DFT results

Sc₂Ag₂AlIn (space group Pm) was studied in optB88-vdW, where its electronic density of states near the Fermi level (within about 0.4 eV) equals 0.716 states/eV per atom.
TiMo₃ (space group Immm) was studied in HSE06, where its electronic density of states near the Fermi level (within about 0.4 eV) equals 0.512 states/eV per atom.